First-principles data

We ran r2SCAN+rVV10 on Br4Cs2I2Ti in I4/mmm and found that its density is 4.52 g cm⁻³, its decomposition energy ΔE_d (compound minus competing phases) is 6 meV per atom and its cohesive energy E_c is 3.31 eV/atom.